DFT results

Task: estimate the r2SCAN result for ZrCo2Pt in P4/mmm.
Answer: mean interband ε2 from 800 to 2500 nm 17

Task: estimate the r2SCAN result for Rh4InGa3 in I4/mmm.
Answer: mean interband ε2 from 800 to 2500 nm 19

Q: What does r2SCAN give for Tc2As3 in P-1?
A: The mean interband ε2 from 800 to 2500 nm is 22.

Task: estimate the r2SCAN result for V5Zn2C3 in R-3m.
Answer: mean interband ε2 from 800 to 2500 nm 40

Q: What does r2SCAN give for Au8AlGe2 in Immm?
A: The mean interband ε2 from 800 to 2500 nm is 62.

Task: estimate the r2SCAN result for Sr2PdPtN2 in Pmmm.
Answer: mean interband ε2 from 800 to 2500 nm 8.6

Q: What does r2SCAN give for Sc6Ge2SeS3 in C2/m?
A: The mean interband ε2 from 800 to 2500 nm is 11.

Q: What does r2SCAN give for La2Ni4SnSb3 in P-4m2?
A: The mean interband ε2 from 800 to 2500 nm is 22.

Q: What does r2SCAN give for NaLaCo4P4 in P4/mmm?
A: The mean interband ε2 from 800 to 2500 nm is 27.

Q: What does r2SCAN give for Nb7Rh in R-3m?
A: The mean interband ε2 from 800 to 2500 nm is 60.

Q: What does r2SCAN give for Pd5PbP in P4/mmm?
A: The mean interband ε2 from 800 to 2500 nm is 30.

Q: What does r2SCAN give for Mo4Zn5 in I4/mmm?
A: The mean interband ε2 from 800 to 2500 nm is 35.